Compound; System; Functional; Remark; Result
gas-phase ligand exchange Ni(acac)2 + SiH(CH3)3 → NiH(acac) + Si(CH3)3(OC(CH3)(CHC(CH3)(O))); acac: acetylacetonate; ωB97X-D3(BJ); a ground state's spin is unsure; "R_Ni–O (reacting bond in reactant 1) 1.93 Å; Mayer's bond order for the reacting nickel-oxygen bond in the first-listed reactant 1.03; first reactant's Hirshfeld charge on nickel 0.42 e"
substrate-free TiO2 film (tetragonal rutile, P42/mnm) with (110) orientation and 6 layers of cations; 2×1, no adsorbates, 2 Lu_Ti + 1 V_O / 38 Å², dopants in the outermost cation layer; r2SCAN+rVV10; "not checked against measurements; the k-mesh can miss a band edge; 4f levels left out"; "ionization potential (IP) at the face nearest the dopants 7.05 eV; ionization energy at the surface far from the dopants 7.59 eV; EEA at the dopant-side face 4.77 eV; electron affinity of the far surface 5.31 eV; calculated energy band gap (counting any surface states) 2.28 eV"
bare Mo(110); "O atom (bonded to S, and to 2 Mo of the surface; one of 2 alike) of intact adsorbed SO2, coverage 0.89 per nm²"; RPBE ΔSCF on r2SCAN+rVV10 geometries; "not checked against measurements; at best metastable, as a reacted form is lower"; O 1s binding energy shift relative to O bonded to S in gas-phase SO2 (work function of the adsorbate-free surface added) -4.30 eV
otherwise adsorbate-free InN(10-10) surface; reaction CH3* + H* → CH4(g) (recombinative desorption) at two bonded surface atoms (In-CH3 and N-H), 1.61 nm² surface cell; transition-state theory on RPBE//r2SCAN+rVV10; r2SCAN+rVV10 missed its lab check on barriers; "base-10 logarithm of the barrier-crossing rate constant in s⁻¹ at 400 °C -3.6; base-10 logarithm of the barrier-crossing rate constant in s⁻¹ at 550 °C -0.6; base-10 logarithm of the barrier-crossing rate constant in s⁻¹ at 700 °C 1.5"